Crystal & Space group & Case & Theory & Average DOS within approximately ±0.4 eV of the Fermi level [states/eV per atom] \\
\hline
Ti$_{3}$Ta$_{2}$NbRu$_{6}$ & I4/mmm, #139 & neutral ruthenium monovacancy (V$_{Ru}$) (next to 2 Nb, 2 Ta and 4 Ti), 24 atoms per supercell & r2SCAN & 0.666 \\